Crystal; Space group; System; Method; Remark; Result
ruthenium; P63/mmc, hexagonal; freestanding 0.43-nm-thick (0001)-oriented thin film, 2 monolayers; RPBE on rescaled r²SCAN geometries; this method missed its lab check on elements' work functions; work function 4.88 eV
AlCl adlayer on the Al/Sc-terminated Al3Sc(111) surface; -; A = 1.16 nm²; rev-vdW-DF2; lies above a mixture of thinner and denser layers in rev-vdW-DF2; "φ (coverage 3.4 nm⁻²) 4.38 eV; φ (coverage 7.7 nm⁻²) 4.96 eV; φ (coverage 8.6 nm⁻²) 5.32 eV; Δq_Bader per adsorbate (mean, negative for electron gain) at 8.6 nm⁻² -0.16 e"
layer of atomically adsorbed oxygen on the (110) face of tetragonal MoSi2 terminated by molybdenum and silicon; -; A = 1.25 nm²; rev-vdW-DF2; -; "φ (coverage 11.2 nm⁻²) 5.59 eV; Δq_Bader per adsorbate (mean, negative for electron gain) at 11.2 nm⁻² -1.55 e; φ (coverage 13.6 nm⁻²) 5.93 eV; Δq_Bader per adsorbate (mean, negative for electron gain) at 13.6 nm⁻² -1.54 e; φ (coverage 16.8 nm⁻²) 6.23 eV; Δq_Bader per adsorbate (mean, negative for electron gain) at 16.8 nm⁻² -1.54 e"
an adlayer of Cp on Ir(211); -; 1.09 nm² cell; rev-vdW-DF2; -; "φ (coverage 0.9 nm⁻²) 4.72 eV; Δq_Bader per adsorbate (mean, negative for electron gain) at 0.9 nm⁻² -0.13 e; φ (coverage 1.8 nm⁻²) 4.15 eV; Δq_Bader per adsorbate (mean, negative for electron gain) at 1.8 nm⁻² -0.20 e; φ (coverage 2.7 nm⁻²) 3.80 eV; Δq_Bader per adsorbate (mean, negative for electron gain) at 2.7 nm⁻² -0.22 e"